DFT results

Si: the Si(001) surface with 3 F added, structure b0271a by PBEsol → energy from the start -1.41 eV
HfO2: polar orthorhombic HfO2 with 1 Al and 3 H added, and 1 Hf removed, structure 920df9 by PBEsol → energy from the start -1.01 eV